C15 TiCr2, Rh incorporated on the Ti sublattice, 1 of 8 replaced
functional: HSE
energy of substitution: 0.65 eV

Cu2CdSnTe4 (space group I-42m, no. 121), P incorporated on the Cd sublattice, 1 of 4 replaced
functional: GGA-PBEsol
energy of substitution: 2.21 eV

A15 Cr3Rh (space group Pm-3n), Y substituting for Cr, 1 in 24
functional: r2SCAN+rVV10
remark: doubtful: the cells may differ in a second way, such as a distortion that only some of them made, so their differences needn't come from the stated change
energy of substitution: -3.96 eV

LaRh6Ge3As (space group P-6m2, no. 187), Zn incorporated on the Ge sublattice, 1 of 9 replaced
functional: rVV10
remark: doubtful: it includes the strain energy of another functional's geometry
energy of substitution: 0.76 eV